Simulation summary

| Compound | Functional | Remark | ΔHf [eV per atom] | observed |
|---|---|---|---|---|
| cubic K2ReCl6 | SevenNet-0 (machine-learned potential) | not the ground state | -1.37 | formation enthalpy -1310.4 kJ/mol, or -1.509 eV/atom (298 K) |